Calculated properties

We ran r2SCAN on the (110) surface of FeRh5Ga4 in No. 123 (slab thickness = 8.4 Å) and found that its average DOS within approximately ±0.2 eV of the Fermi level is 0.442 states/eV per atom, its degree of spin polarisation around E_F is -6.04 % and its maximum local spin moment is 3.504 Bohr magnetons.

When the (001) surface of CaLa4N4 in No. 87 (slab thickness = 10.5 Å) is calculated with PBEsol, the average DOS within approximately ±0.2 eV of the Fermi level is 0.560 states/eV per atom.

When NiPo in P63/mmc is calculated with HSE12s, the average DOS within approximately ±0.2 eV of the Fermi level is 0.429 states/eV per atom and the average v_F is 7.258 10⁵ m/s.

We ran r2SCAN on the (10-10) surface of Hf2Ni4ZnIn in No. 164 (slab thickness = 10.8 Å) and found that its average DOS within approximately ±0.2 eV of the Fermi level is 0.530 states/eV per atom.

We ran HSE06 on the (11-20) surface of TaWMo2C4 in P3m1 (4.4 Å film) and found that its average DOS within approximately ±0.2 eV of the Fermi level is 0.360 states/eV per atom.

We ran BEEF-vdW on Zr2ZnIn in I4/mmm and found that its average DOS within approximately ±0.2 eV of the Fermi level is 0.783 states/eV per atom and its average v_F is 4.138 10⁵ m/s.

We ran PBEsol on Y2IrNi in No. 38 and found that its average DOS within approximately ±0.2 eV of the Fermi level is 0.669 states/eV per atom, its average v_F is 3.771 10⁵ m/s, its shear modulus (VRH average) is 34.01 GPa, its E_VRH is 91.67 GPa, its isotropic Poisson ratio (VRH) is 0.348 and its isotropic aggregate V_P is 4.067 km s⁻¹.

We ran r2SCAN on the (100) surface of Ag2CuInSe4 in I-42m (7.1 Å film) and found that its average DOS within approximately ±0.2 eV of the Fermi level is 0.390 states/eV per atom.

When BaSr3Pd in No. 107 is calculated with r²SCAN+SOC, the average DOS within approximately ±0.2 eV of the Fermi level is 0.664 states/eV per atom.

We ran PBEsol on a (11-20)-oriented slab of Ca2LaAg2Ge2 (~11 Å thick, indexed on the ordered crystal's axes) and found that its average DOS within approximately ±0.2 eV of the Fermi level is 0.498 states/eV per atom.

We ran r2SCAN on Ta2RuN3 in P-62m and found that its average DOS within approximately ±0.2 eV of the Fermi level is 0.362 states/eV per atom.

When Y3NiIn2Ga3 in No. 189 is calculated with HSE06, the average DOS within approximately ±0.2 eV of the Fermi level is 0.307 states/eV per atom.

We ran PBEsol on the (100) surface of Cr8N in No. 136 (slab thickness = 16.5 Å) and found that its average DOS within approximately ±0.2 eV of the Fermi level is 0.983 states/eV per atom.

We ran HISS on Pd7SnP2 in No. 69 and found that its average DOS within approximately ±0.2 eV of the Fermi level is 0.350 states/eV per atom.

When CaPtP in No. 187 is calculated with r2SCAN, the average DOS within approximately ±0.2 eV of the Fermi level is 0.377 states/eV per atom and the average v_F is 7.309 10⁵ m/s.

We ran HISS on Ti5Ru4Cu in No. 83 and found that its average DOS within approximately ±0.2 eV of the Fermi level is 0.451 states/eV per atom.

When the (10-11) surface of Ta2W3 in R-3m (15.0 Å film) is calculated with r²SCAN+SOC, the average DOS within approximately ±0.2 eV of the Fermi level is 0.620 states/eV per atom.

We ran r2SCAN on the (100) surface of NbSn2 in No. 139 (slab thickness = 9.1 Å) and found that its average DOS within approximately ±0.2 eV of the Fermi level is 0.750 states/eV per atom.

We ran r²SCAN+SOC on the (110) surface of RuCuAl2 in No. 225 (slab thickness = 6.3 Å) and found that its average DOS within approximately ±0.2 eV of the Fermi level is 0.411 states/eV per atom.

When Ti2Co2Pd in No. 127 is calculated with BEEF-vdW, the average DOS within approximately ±0.2 eV of the Fermi level is 0.938 states/eV per atom.

When the (101) surface of FeRh2Al3 in No. 123 (slab thickness = 8.3 Å) is calculated with LDA, the average DOS within approximately ±0.2 eV of the Fermi level is 0.596 states/eV per atom, the degree of spin polarisation around E_F is -41.95 % and the maximum local spin moment is 1.360 Bohr magnetons.

We ran r2SCAN on the (10-10) surface of Sr2MgNiIn6 in No. 164 (slab thickness = 17.9 Å) (remark: doubtful) and found that its average DOS within approximately ±0.2 eV of the Fermi level is 0.506 states/eV per atom.

When the (110) surface of Mg3HfPd4 in No. 123 (slab thickness = 11.5 Å) is calculated with MS-PBEl, the average DOS within approximately ±0.2 eV of the Fermi level is 0.459 states/eV per atom.

We ran HISS on the (110) surface of WRu2Zn in No. 123 (slab thickness = 8.6 Å) and found that its average DOS within approximately ±0.2 eV of the Fermi level is 0.446 states/eV per atom.